DFT results

formula & symmetry & theory & result \\
\hline
marokite (CaMn$_{2}$O$_{4}$) & - & HSEsol & calculated least direct gap 3.76 eV \\
Na2IrO3 & C2/m & r²SCAN0 & volume 10.9 Å³/atom \\